At the HSE06 level, strontium yttrium copper sulfide (SrYCuS3) [Cmcm, no. 63] shows a calculated smallest direct gap of 2.514 eV.
At the HSE06 level, K2AgOBr [P4/mmm] (on the lattice of K2NaOBr) shows a calculated smallest direct gap of 2.604 eV.
At the LDA level, magnesium cadmium lead phosphide (MgCdPb2P4) [I-4, no. 82] (remark: doubtful: the gap is so narrow that the bands may be crossed or inverted) shows a calculated smallest direct gap of 0.042 eV.
At the HISS level, Pb4SnS4Se [R-3m] (+1% biaxial strain in the (0001) plane) shows a calculated smallest direct gap of 0.736 eV, an energy relative to the unstrained cell of 1.431 meV/atom and a mean in-plane stress, positive in tension of 0.871 GPa.
At the DD-RSH-CAM+SOC level, BeZn3Te4 [P-4m2] (+2.4% biaxial strain in the (100) plane) shows a calculated smallest direct gap of 2.388 eV.
According to r2SCAN, BiIn2SbTe6 [Pm] (+1.5% biaxial strain in the (001) plane) has a calculated smallest direct gap of 0.482 eV.
According to PBEsol, double perovskite La2NaO6Ta (+0.75% shear strain between [010] and [100]) has a calculated smallest direct gap of 4.101 eV.
At the TPSS level, TiO2-II [Pbcn] shows a calculated smallest direct gap of 2.966 eV. In experiments on TiO2 (anatase, I41/amd), the smallest direct gap is 3.5 eV.